crystal  symmetry  system  functional  calculated smallest direct gap [eV]  observed
Sn2S3Se  P3m1  under 0.5 GPa  GW (G0W0@PBE)  1.602  -
Ga2SeS  P-6m2  -  GW (G0W0@PBE)  2.050  -
beta-carborundum  -  -  RPBE  4.626  smallest direct gap 5.8 eV (3C, X5v-X1c critical point transition, assigned with band calculation, reflectivity)
LaLuAl2O6  I-42m  -  DFT (r2SCAN)  4.429  -
HfC  P63mc  -  HSE06@PBE  1.305  -
SnSiO4  P2  +1% axial strain in the [010] direction  DFT-PBEsol  2.169  -
Ga2SiTe  P3m1  (0001) biaxial strain, ε = -1%  hybrid DFT (HSE06)  0.291  -
sodium tetrachlorobismuthate (NaBiCl4)  -  2D form  hybrid DFT (HSE06)  4.035  -